DFT results

orthorhombic Th2Ru2Al [Immm], (001) surface plane / r2SCAN meta-GGA / surface energy: 1.34 J m⁻²
Na3Ca2BiO6 [Fddd], (102) surface / r²SCAN+rVV10 (remark: may be polar) / surface energy: 1.14 J m⁻²
cubic AgAuCd2 [Fm-3m], (110) surface plane / DFT (PBE) / surface energy: 0.64 J m⁻²
Chevrel phase CaMo6S8, (10-11) surface plane / r2SCAN meta-GGA / surface energy: 0.59 J m⁻²